Relaxed structures from a DFT study of these cases:
- Ti on Ga's site with added H near the interface of amorphous Al2O3 on β-Ga2O3(-201)
- Ti on Ga's site near the interface of amorphous Al2O3 on β-Ga2O3(-201)

They can include metastable forms and reference structures, such as a clean host or a free molecule. Learned potentials proposed many of the starting structures, and made any amorphous part.

A periodic cell (Al48Ga59HO162Ti, charge +2), relaxed in r2SCAN:
271
Lattice="10.5862 0 0 0.3246 10.5813 0 0 0 25.3893" pbc="T T T"
Al 0.48 9.925 0.016
Ga 5.994 8.677 0.125
Ga 3.697 6.654 0.207
Ga 9.893 2.246 0.344
Ga 7.837 0.141 0.413
Ga 1.704 4.227 0.439
O 3.39 4.855 0.813
O 5.467 6.938 0.778
O 7.621 9.075 1.04
O 0.996 2.666 1.082
O 0.42 5.515 1.062
O 8.414 6.136 1.142
O 4.781 9.951 1.097
O 9.604 0.462 1.168
O 3.894 1.909 1.236
O 6.215 4.019 1.161
O 6.668 1.432 1.262
O 2.628 7.688 1.273
O 10.503 8.485 1.294
O 1.863 10.424 1.302
O 8.817 3.377 1.393
Ga 6.468 5.876 2.013
Ga 4.352 3.758 2.077
Ga 3.228 9.271 2.15
Ga 2.092 1.595 2.222
Ga 1.054 7.178 2.223
Ga 8.708 8.014 2.173
Ga 5.083 0.787 2.412
Ga 7.281 2.892 2.477
Ga 9.394 4.941 2.453
Ga 10.856 10.106 2.614
O 4.951 5.303 3.129
O 2.776 3.205 3.161
O 9.908 6.709 3.247
O 7.137 7.349 3.152
O 3.329 0.378 3.29
O 5.517 2.517 3.331
O 7.683 4.633 3.347
O 2.077 6.033 3.428
O 4.294 8.188 3.418
O 1.502 8.826 3.393
O 0.644 1.067 3.486
O 9.279 9.436 3.454
O 6.463 10.252 3.514
O 8.335 1.763 3.6
O 10.526 3.93 3.564
Ga 3.792 6.493 3.938
Ga 6 8.527 3.998
Ga 7.809 0.092 4.138
Ga 10.023 2.259 4.131
Ga 1.667 4.355 4.053
Ga 3.197 0.514 5.137
Ga 9.762 6.882 5.108
Ga 5.387 2.636 5.18
Ga 7.574 4.764 5.189
Ga 1.385 8.953 5.222
O 4.888 0.958 5.732
O 9.268 5.216 5.738
O 7.074 3.087 5.76
O 0.847 7.287 5.752
O 3.061 9.436 5.764
O 4.233 3.828 5.938
O 1.5 4.488 5.928
O 6.422 5.953 5.942
O 3.671 6.602 5.862
O 8.616 8.05 5.942
O 5.863 8.702 5.894
O 7.689 0.255 5.986
O 2.069 1.708 5.961
O 9.877 2.39 5.986
O 10.803 10.158 5.985
Ga 2.685 3.241 6.949
Ga 4.865 5.369 6.91
Ga 1.907 6.229 6.932
Ga 7.064 7.484 6.933
Ga 4.104 8.343 6.918
Ga 0.504 1.137 6.961
Ga 8.112 2.022 6.992
Ga 10.299 4.143 6.967
Ga 9.231 9.589 6.961
Ga 6.256 10.472 6.956
O 9.319 0.774 7.991
O 6.557 1.429 8.009
O 0.924 2.902 7.983
O 8.746 3.562 8.017
O 3.114 5.016 7.969
O 0.37 5.653 8.021
O 5.28 7.114 7.963
O 2.539 7.767 7.976
O 7.456 9.223 7.979
O 4.722 9.868 8
O 1.535 0.083 8.226
O 3.715 2.199 8.226
O 5.883 4.327 8.228
O 8.074 6.431 8.231
O 10.251 8.531 8.227
Ga 3.245 0.503 8.741
Ga 1.37 8.973 8.705
Ga 5.414 2.635 8.769
Ga 7.584 4.75 8.78
Ga 9.778 6.843 8.767
Ga 9.182 0.915 9.832
Ga 0.768 3.046 9.825
Ga 3.009 5.1 9.806
Ga 5.208 7.213 9.8
Ga 7.332 9.376 9.825
O 0.288 1.365 10.406
O 2.464 3.471 10.419
O 6.848 7.703 10.438
O 9.02 9.817 10.41
O 4.654 5.593 10.456
O 3.106 0.603 10.624
O 8.021 2.113 10.611
O 5.278 2.767 10.648
O 10.205 4.24 10.629
O 1.271 9.07 10.609
O 6.169 10.57 10.611
O 7.466 4.899 10.663
O 1.88 6.333 10.687
O 9.689 6.995 10.656
O 3.993 8.37 10.661
Ga 1.334 0.304 11.614
Ga 6.481 1.53 11.629
Ga 3.522 2.406 11.646
Ga 8.647 3.642 11.634
Ti 2.47 7.843 11.601
Ga 10.046 8.748 11.641
Ga 5.702 4.512 11.688
Ga 0.198 5.744 11.7
Ga 7.879 6.63 11.696
Ga 4.648 10.034 11.657
O 1.978 1.809 12.637
O 10.699 10.279 12.608
O 4.709 1.168 12.714
O 6.915 3.299 12.723
O 4.123 3.95 12.659
O 6.314 6.059 12.695
O 8.519 8.17 12.67
O 2.857 9.596 12.679
O 7.507 0.45 12.826
O 9.69 2.58 12.82
O 1.284 4.692 12.842
O 9.104 5.428 12.772
O 0.689 7.549 12.779
O 5.661 8.915 12.829
O 3.442 6.856 12.99
Ga 9.209 0.897 13.345
Ga 0.797 3.004 13.368
Ga 7.353 9.362 13.406
Ga 2.96 5.106 13.453
Ga 5.189 7.266 13.462
Al 4.643 1.237 14.524
Al 6.852 3.397 14.523
Al 2.789 9.765 14.451
Al 9.09 5.504 14.597
Al 0.472 7.645 14.587
O 4.43 10.17 14.949
O 6.273 1.775 14.982
H 2.804 7.412 14.992
O 8.51 3.887 15.066
O 10.73 5.99 15.119
O 2.186 8.161 15.097
O 1.264 0.217 15.151
O 9.069 0.98 15.176
O 0.712 2.921 15.192
O 5.618 4.549 15.188
O 7.238 9.49 15.247
O 3.484 2.346 15.331
O 2.854 5.143 15.268
O 7.946 6.691 15.286
O 5.254 7.391 15.317
O 9.973 8.765 15.416
Al 6.375 6.084 15.922
Al 1.818 1.72 15.993
Al 7.285 0.696 16.109
Al 4.03 3.923 16.106
Al 9.615 2.75 16.189
Al 5.52 9.085 16.195
Al 10.476 10.367 16.21
Al 8.385 8.315 16.39
Al 1.325 5.204 16.482
O 5.623 0.167 17.037
O 7.95 2.262 17.037
O 0.08 1.426 17.102
O 10.467 4.197 17.177
O 8.706 10.206 17.222
O 6.705 8.097 17.329
O 3.94 9.106 17.319
O 2.655 4.261 17.435
O 6.845 5.236 17.386
O 1.403 6.853 17.389
O 2.583 1.106 17.546
O 1.034 9.555 17.489
O 5.061 3.475 17.65
O 9.181 7.149 17.656
Al 2.352 8.37 17.656
Al 4.087 0.225 17.926
Al 6.935 3.366 18.075
Al 1.038 0.546 18.317
Al 8.114 5.89 18.362
Al 10.667 7.33 18.632
Al 3.818 4.127 18.733
Al 7.817 0.536 18.823
Al 10.187 4.076 18.911
O 8.429 4.221 18.951
Al 6.663 8.276 19.116
O 6.629 1.892 19.162
O 10.655 5.732 19.549
O 2.334 8.057 19.482
O 4.375 0.464 19.671
O 4.216 5.572 19.66
O 7.487 6.794 19.727
O 5 8.355 19.743
O 7.601 9.621 19.696
O 0.482 2.859 19.828
O 9.198 0.682 19.853
O 10.365 8.552 19.879
O 1.205 0.191 19.964
O 3.495 2.948 20.001
Al 3.718 7.189 20.149
Al 5.23 2.067 20.293
Al 1.948 3.064 20.819
Al 1.269 9.131 20.839
Al 4.446 9.732 20.807
Al 10.546 1.274 20.923
Al 9.087 9.597 20.87
O 5.84 3.708 20.964
Al 0.332 5.811 21.302
Al 5.06 5.279 21.358
Al 8.002 6.483 21.404
O 1.672 4.656 21.655
O 9.256 5.225 21.83
O 4.117 6.849 21.822
O 2.939 9.414 21.759
O 0.975 7.331 21.928
O 8.685 8.021 21.904
O 10.618 10.216 21.897
O 5.416 1.464 21.98
O 1.573 1.824 21.956
O 6.43 6.229 22.088
O 5.564 9.318 22.099
O 9.505 2.198 22.225
O 8.168 10.543 22.299
Al 6.189 0.065 22.758
Al 5.627 3.12 22.776
O 4.302 4.385 22.757
Al 5.515 7.64 22.843
Al 8.906 3.723 22.903
Al 9.27 0.642 23.224
Al 2.663 4.747 23.166
O 7.21 3.698 23.492
Al 3.134 9.408 23.559
Al 1.756 1.712 23.683
Al 1.02 7.373 23.684
Al 8.658 8.28 23.664
O 6.952 7.958 23.989
O 3.081 0.529 24.093
O 2.073 3.4 24.148
O 2.218 6.134 24.186
O 9.91 7.028 24.193
O 4.295 8.156 24.191
O 1.547 8.95 24.237
O 0.252 1.016 24.348
O 5.295 2.41 24.415
O 9.778 4.14 24.402
O 9.433 9.717 24.391
O 6.233 10.493 24.511
O 8.277 1.66 24.665
Al 4.511 0.965 25.149
Al 6.843 2.881 25.155
Al 9.615 5.661 25.277

A periodic cell (Al48Ga59HO162Ti, charge +2), relaxed in r2SCAN:
271
Lattice="10.5862 0 0 0.3246 10.5813 0 0 0 25.3893" pbc="T T T"
Al 0.46 9.936 0.018
Ga 5.973 8.677 0.121
Ga 3.681 6.657 0.199
Ga 9.883 2.258 0.337
Ga 7.828 0.138 0.412
Ga 1.691 4.237 0.43
O 3.375 4.859 0.833
O 5.445 6.942 0.796
O 0.984 2.68 1.099
O 0.393 5.514 1.077
O 7.598 9.078 1.054
O 4.766 9.948 1.105
O 9.591 0.468 1.183
O 3.885 1.911 1.238
O 6.212 4.013 1.162
O 8.385 6.128 1.164
O 6.655 1.423 1.276
O 2.618 7.681 1.288
O 10.485 8.488 1.309
O 1.85 10.429 1.311
O 8.827 3.374 1.427
Ga 6.463 5.878 2.007
Ga 4.345 3.755 2.073
Ga 3.216 9.276 2.143
Ga 2.084 1.599 2.219
Ga 1.036 7.178 2.219
Ga 8.692 8.017 2.176
Ga 5.08 0.784 2.401
Ga 7.277 2.888 2.471
Ga 9.391 4.937 2.465
Ga 10.845 10.108 2.616
O 4.949 5.299 3.136
O 2.78 3.198 3.181
O 7.129 7.346 3.17
O 3.324 0.383 3.292
O 5.515 2.517 3.338
O 9.895 6.708 3.256
O 7.677 4.626 3.364
O 2.058 6.035 3.434
O 4.282 8.202 3.425
O 1.492 8.827 3.397
O 0.64 1.065 3.499
O 9.271 9.434 3.47
O 6.449 10.26 3.532
O 8.316 1.774 3.633
O 10.518 3.936 3.594
Ga 3.778 6.501 3.898
Ga 5.991 8.531 3.993
Ga 7.802 0.092 4.14
Ga 10.017 2.257 4.13
Ga 1.664 4.351 4.051
Ga 3.196 0.523 5.13
Ga 9.757 6.886 5.108
Ga 5.396 2.627 5.178
Ga 7.585 4.755 5.194
Ga 1.379 8.963 5.219
O 4.884 0.959 5.75
O 7.058 3.103 5.815
O 9.271 5.223 5.76
O 3.666 6.61 5.84
O 0.84 7.298 5.756
O 3.054 9.449 5.768
O 1.509 4.49 5.933
O 5.863 8.698 5.898
O 7.689 0.255 5.995
O 2.076 1.712 5.973
O 9.88 2.392 5.994
O 4.257 3.818 5.972
O 6.438 5.934 5.981
O 8.616 8.048 5.958
O 10.802 10.163 5.993
Ga 4.842 5.398 6.855
Ga 1.902 6.239 6.915
Ga 7.072 7.485 6.947
Ga 4.101 8.356 6.901
Ga 0.511 1.136 6.969
Ga 8.129 2.009 6.986
Ga 2.691 3.237 6.959
Ga 10.314 4.142 6.965
Ga 9.238 9.588 6.971
Ga 6.259 10.464 6.955
O 9.324 0.776 8.001
O 6.572 1.428 8.017
O 0.931 2.907 7.99
O 8.752 3.553 8.023
O 3.122 5.027 7.957
O 0.387 5.651 8.037
O 5.277 7.119 7.953
O 2.547 7.765 7.974
O 7.459 9.224 7.988
O 4.729 9.86 8.015
O 1.544 0.081 8.229
O 3.731 2.196 8.241
O 8.088 6.425 8.249
O 10.263 8.531 8.23
O 5.842 4.38 8.383
Ga 1.381 8.972 8.721
Ga 3.248 0.498 8.755
Ga 5.429 2.585 8.806
Ga 7.646 4.744 8.82
Ga 9.796 6.848 8.781
H 5.231 5.009 9.403
Ga 9.185 0.929 9.845
Ga 0.763 3.05 9.836
Ga 2.902 5.137 9.777
Ga 5.189 7.342 9.775
Ga 7.346 9.398 9.837
O 4.729 5.531 10.231
O 0.296 1.37 10.402
O 2.469 3.487 10.398
O 6.849 7.715 10.417
O 9.032 9.826 10.408
O 5.847 0.009 10.609
O 3.118 0.618 10.633
O 8.027 2.13 10.63
O 10.202 4.257 10.625
O 1.269 9.086 10.612
O 5.299 2.786 10.673
O 7.466 4.899 10.69
O 1.881 6.363 10.684
O 9.699 7.003 10.667
O 3.978 8.389 10.665
Ga 1.34 0.324 11.626
Ga 6.496 1.525 11.663
Ga 3.529 2.432 11.654
Ga 8.671 3.649 11.674
Ga 0.196 5.754 11.725
Ga 7.875 6.647 11.704
Ti 2.444 7.873 11.665
Ga 10.051 8.763 11.656
Ga 4.656 10.053 11.684
Ga 5.752 4.486 11.798
O 1.988 1.839 12.624
O 4.11 4.014 12.615
O 10.708 10.293 12.607
O 4.726 1.193 12.721
O 6.276 6.098 12.654
O 8.517 8.18 12.655
O 2.862 9.609 12.679
O 7.532 0.441 12.828
O 9.726 2.578 12.825
O 6.945 3.297 12.774
O 1.302 4.696 12.829
O 9.103 5.434 12.777
O 0.721 7.566 12.79
O 5.681 8.917 12.817
O 3.469 6.849 12.926
Ga 9.226 0.903 13.369
Ga 0.821 3.016 13.41
Ga 7.368 9.36 13.44
Ga 2.954 5.147 13.492
Ga 5.17 7.294 13.506
Al 4.663 1.222 14.545
Al 2.781 9.759 14.47
Al 6.903 3.384 14.595
Al 9.131 5.519 14.618
Al 0.563 7.664 14.642
O 4.449 10.157 14.921
O 6.295 1.76 14.99
O 1.286 0.291 15.125
O 8.566 3.891 15.065
O 0.191 5.986 15.097
O 9.081 0.992 15.189
O 0.747 2.961 15.228
O 5.671 4.552 15.207
O 2.169 8.253 15.172
O 3.521 2.335 15.346
O 2.889 5.078 15.279
O 7.993 6.698 15.302
O 5.315 7.384 15.327
O 7.252 9.498 15.265
O 9.974 8.776 15.399
Al 1.848 1.744 16.027
Al 6.431 6.095 15.959
Al 7.291 0.696 16.14
Al 4.068 3.909 16.121
Al 9.636 2.761 16.23
Al 5.551 9.072 16.189
Al 10.484 10.377 16.195
Al 8.451 8.309 16.45
Al 1.35 5.162 16.467
O 5.625 0.15 17.048
O 7.952 2.297 17.027
Al 2.333 8.326 17.005
O 0.104 1.405 17.122
O 10.468 4.195 17.194
O 8.709 10.219 17.244
O 1.481 6.795 17.333
O 6.733 8.079 17.34
O 3.944 9.071 17.257
O 2.646 4.174 17.427
O 6.942 5.247 17.402
O 1.036 9.496 17.44
O 2.6 1.057 17.548
O 5.092 3.521 17.665
O 9.301 7.191 17.701
Al 4.085 0.16 17.933
Al 6.973 3.403 18.108
Al 1.069 0.457 18.3
Al 8.222 5.929 18.383
Al 3.805 4.111 18.734
Al 0.317 7.406 18.705
Al 7.784 0.513 18.857
Al 10.215 4.09 18.934
O 8.462 4.235 18.996
Al 6.616 8.25 19.128
O 6.623 1.898 19.159
O 10.692 5.737 19.559
O 2.1 7.903 19.594
O 4.369 0.438 19.674
O 4.168 5.559 19.659
O 7.48 6.791 19.729
O 4.913 8.333 19.713
O 7.539 9.611 19.718
O 9.148 0.675 19.896
O 0.472 2.852 19.85
O 10.297 8.576 19.923
O 1.17 0.163 19.96
O 3.486 2.925 19.999
Al 3.598 7.17 20.121
Al 5.215 2.057 20.285
Al 1.941 3.053 20.825
Al 4.41 9.705 20.803
Al 10.53 1.261 20.915
Al 1.23 9.095 20.851
Al 9.057 9.584 20.882
O 5.814 3.712 20.959
Al 5.027 5.29 21.338
Al 0.324 5.808 21.312
Al 7.984 6.48 21.406
O 1.662 4.645 21.668
O 9.242 5.225 21.844
O 4.081 6.851 21.804
O 2.909 9.409 21.767
O 8.646 8.018 21.93
O 10.6 10.225 21.928
O 5.401 1.466 21.979
O 1.569 1.809 21.958
O 0.912 7.315 21.994
O 6.403 6.229 22.081
O 5.537 9.307 22.093
O 9.496 2.198 22.24
O 8.143 10.535 22.322
Al 6.159 0.058 22.75
Al 5.609 3.128 22.76
O 4.289 4.396 22.762
Al 5.48 7.629 22.83
Al 8.893 3.724 22.899
Al 9.257 0.638 23.216
Al 2.649 4.747 23.167
O 7.193 3.698 23.489
Al 3.101 9.397 23.557
Al 1.739 1.708 23.68
Al 0.979 7.362 23.729
Al 8.624 8.282 23.677
O 6.916 7.952 23.999
O 3.055 0.518 24.103
O 2.063 3.395 24.153
O 2.187 6.116 24.22
O 9.866 7.032 24.24
O 4.263 8.142 24.196
O 1.524 8.941 24.265
O 0.236 1.021 24.365
O 5.271 2.414 24.41
O 9.752 4.128 24.421
O 9.406 9.721 24.411
O 6.205 10.492 24.51
O 8.257 1.669 24.684
Al 4.488 0.968 25.137
Al 6.821 2.878 25.136
Al 9.579 5.65 25.292

A periodic cell (Al48Ga59HO162Ti, charge +1, net moment 1 μB), relaxed in r2SCAN:
271
Lattice="10.5862 0 0 0.3246 10.5813 0 0 0 25.3893" pbc="T T T"
Al 0.481 9.924 0.02
Ga 5.993 8.678 0.127
Ga 3.695 6.656 0.213
Ga 9.891 2.245 0.348
Ga 7.837 0.143 0.417
Ga 1.704 4.228 0.446
O 3.392 4.855 0.809
O 5.467 6.937 0.773
O 7.624 9.074 1.033
O 0.996 2.662 1.077
O 0.421 5.516 1.06
O 8.415 6.137 1.14
O 4.781 9.954 1.096
O 9.605 0.462 1.167
O 3.893 1.91 1.236
O 6.212 4.022 1.161
O 6.667 1.436 1.259
O 2.624 7.693 1.271
O 10.505 8.486 1.293
O 1.863 10.425 1.302
O 8.808 3.381 1.384
Ga 6.464 5.878 2.018
Ga 4.351 3.76 2.082
Ga 2.091 1.596 2.226
Ga 1.054 7.182 2.232
Ga 8.707 8.015 2.176
Ga 3.227 9.272 2.158
Ga 5.079 0.789 2.42
Ga 7.279 2.894 2.483
Ga 9.389 4.944 2.458
Ga 10.855 10.107 2.619
O 4.946 5.307 3.125
O 7.133 7.353 3.145
O 2.77 3.21 3.152
O 9.906 6.711 3.247
O 3.326 0.38 3.292
O 5.514 2.52 3.33
O 7.678 4.636 3.345
O 2.081 6.029 3.418
O 4.299 8.184 3.408
O 1.501 8.828 3.396
O 9.274 9.439 3.447
O 0.641 1.071 3.48
O 10.528 3.924 3.55
O 6.468 10.249 3.502
O 8.339 1.759 3.59
Ga 3.791 6.494 3.95
Ga 5.999 8.528 4.006
Ga 7.808 0.093 4.147
Ga 10.022 2.26 4.14
Ga 1.664 4.356 4.059
Ga 3.195 0.518 5.148
Ga 9.757 6.882 5.118
Ga 5.382 2.644 5.187
Ga 7.565 4.768 5.195
Ga 1.383 8.954 5.235
O 4.896 0.956 5.711
O 7.078 3.082 5.743
O 9.268 5.207 5.717
O 0.85 7.28 5.735
O 3.067 9.431 5.747
O 4.225 3.839 5.926
O 1.493 4.486 5.924
O 6.41 5.959 5.93
O 3.666 6.606 5.858
O 8.609 8.054 5.936
O 5.865 8.707 5.89
O 7.69 0.257 5.987
O 2.063 1.714 5.954
O 9.874 2.389 5.988
O 10.796 10.164 5.975
Ga 4.854 5.378 6.924
Ga 1.9 6.232 6.943
Ga 7.055 7.486 6.943
Ga 4.1 8.348 6.93
Ga 0.504 1.136 6.973
Ga 8.108 2.024 7
Ga 2.681 3.25 6.958
Ga 10.291 4.142 6.973
Ga 9.231 9.587 6.973
Ga 6.256 10.478 6.961
O 9.317 0.774 7.996
O 6.55 1.439 7.998
O 0.918 2.9 7.985
O 8.734 3.567 8.006
O 3.108 5.017 7.966
O 0.35 5.657 7.997
O 5.279 7.118 7.959
O 2.529 7.776 7.959
O 7.457 9.226 7.981
O 4.717 9.886 7.975
O 1.54 0.072 8.212
O 3.722 2.192 8.198
O 5.884 4.324 8.209
O 8.079 6.423 8.206
O 10.26 8.524 8.215
Ga 3.242 0.506 8.748
Ga 1.373 8.969 8.742
Ga 5.406 2.642 8.773
Ga 7.575 4.756 8.785
Ga 9.774 6.844 8.776
Ga 9.187 0.908 9.847
Ga 0.777 3.038 9.839
Ga 2.968 5.131 9.824
Ga 5.176 7.25 9.816
Ga 7.337 9.364 9.838
O 0.292 1.357 10.413
O 2.478 3.456 10.4
O 4.641 5.603 10.445
O 6.858 7.685 10.421
O 9.024 9.81 10.417
O 3.112 0.642 10.613
O 8.025 2.108 10.618
O 5.285 2.773 10.641
O 10.194 4.221 10.624
O 1.791 6.279 10.643
O 9.649 6.988 10.648
O 4.045 8.451 10.616
O 1.237 9.102 10.612
O 6.187 10.577 10.609
O 7.456 4.89 10.656
Ga 1.346 0.288 11.621
Ga 6.477 1.529 11.634
Ga 3.521 2.398 11.638
Ga 8.647 3.644 11.641
Ga 10.057 8.733 11.649
Ga 4.645 10 11.621
Ga 5.691 4.52 11.671
Ga 0.228 5.742 11.669
Ga 7.884 6.627 11.687
Ti 2.444 7.861 11.659
O 1.977 1.81 12.643
O 10.707 10.267 12.636
O 4.727 1.177 12.709
O 6.912 3.296 12.721
O 4.126 3.942 12.655
O 6.319 6.052 12.694
O 8.512 8.168 12.673
O 2.907 9.669 12.682
O 7.51 0.454 12.841
O 9.686 2.575 12.835
O 9.093 5.402 12.765
O 0.612 7.497 12.788
O 5.667 8.919 12.85
O 1.277 4.68 12.862
O 3.446 6.847 13.059
Ga 9.214 0.889 13.348
Ga 0.796 2.997 13.372
Ga 2.959 5.095 13.449
Ga 7.355 9.361 13.404
Ga 5.196 7.263 13.458
Al 2.793 9.784 14.44
Al 4.651 1.233 14.508
Al 6.852 3.389 14.513
Al 9.095 5.489 14.582
Al 0.454 7.636 14.576
H 2.786 7.447 14.828
O 6.276 1.772 14.996
O 4.434 10.176 14.973
O 8.505 3.877 15.079
O 10.725 5.983 15.135
O 2.174 8.172 15.066
O 1.266 0.218 15.169
O 9.073 0.979 15.186
O 0.711 2.912 15.203
O 5.62 4.538 15.192
O 3.491 2.334 15.338
O 2.845 5.103 15.271
O 7.958 6.678 15.291
O 5.277 7.388 15.323
O 7.248 9.489 15.254
O 9.974 8.76 15.426
Al 6.382 6.071 15.91
Al 1.827 1.72 15.996
Al 7.294 0.685 16.106
Al 4.029 3.915 16.103
Al 9.619 2.739 16.191
Al 5.531 9.078 16.189
Al 10.483 10.362 16.209
Al 8.391 8.309 16.387
Al 1.327 5.193 16.47
O 5.642 0.156 17.058
O 0.084 1.417 17.118
O 7.958 2.245 17.062
O 10.467 4.189 17.183
O 8.717 10.201 17.229
O 6.719 8.097 17.336
O 3.952 9.096 17.326
O 2.65 4.25 17.448
O 6.843 5.233 17.387
O 1.413 6.842 17.391
O 1.043 9.539 17.493
O 2.592 1.099 17.551
Al 2.363 8.355 17.639
O 5.063 3.471 17.657
O 9.188 7.148 17.662
Al 4.097 0.217 17.923
Al 6.936 3.367 18.075
Al 1.051 0.53 18.311
Al 8.113 5.895 18.357
Al 10.678 7.333 18.627
Al 3.818 4.125 18.734
Al 7.819 0.548 18.81
Al 10.187 4.08 18.911
O 8.43 4.229 18.958
Al 6.67 8.284 19.113
O 6.629 1.9 19.175
O 2.34 8.058 19.48
O 10.662 5.734 19.552
O 4.375 0.465 19.674
O 4.22 5.57 19.664
O 7.489 6.798 19.727
O 5.008 8.354 19.747
O 7.601 9.631 19.698
O 0.476 2.869 19.843
O 9.191 0.686 19.86
O 10.368 8.553 19.88
O 1.202 0.195 19.964
O 3.497 2.952 20.011
Al 3.723 7.19 20.144
Al 5.23 2.069 20.297
Al 1.947 3.068 20.823
Al 1.271 9.134 20.835
Al 4.447 9.732 20.805
Al 10.543 1.28 20.919
Al 9.087 9.605 20.864
O 5.841 3.711 20.976
Al 0.334 5.814 21.303
Al 5.061 5.282 21.361
Al 8.004 6.487 21.401
O 1.675 4.66 21.662
O 9.257 5.229 21.832
O 4.119 6.853 21.821
O 2.94 9.418 21.759
O 0.976 7.332 21.93
O 8.686 8.025 21.903
O 10.618 10.22 21.897
O 5.415 1.467 21.985
O 1.576 1.827 21.959
O 6.432 6.233 22.089
O 5.564 9.322 22.101
O 9.505 2.201 22.229
O 8.169 10.545 22.304
Al 6.189 0.068 22.759
Al 5.628 3.123 22.781
O 4.304 4.392 22.766
Al 5.516 7.644 22.843
Al 8.907 3.727 22.904
Al 9.273 0.643 23.225
Al 2.664 4.749 23.172
O 7.212 3.701 23.498
Al 3.135 9.412 23.559
Al 1.756 1.715 23.686
Al 1.02 7.376 23.685
Al 8.658 8.284 23.663
O 6.953 7.961 23.988
O 3.083 0.532 24.095
O 2.074 3.403 24.151
O 2.219 6.14 24.186
O 9.91 7.03 24.193
O 4.296 8.161 24.19
O 1.548 8.953 24.236
O 0.254 1.016 24.348
O 5.298 2.412 24.419
O 9.781 4.145 24.399
O 9.437 9.717 24.39
O 6.234 10.494 24.511
O 8.278 1.659 24.665
Al 4.514 0.966 25.154
Al 6.846 2.882 25.163
Al 9.617 5.663 25.279
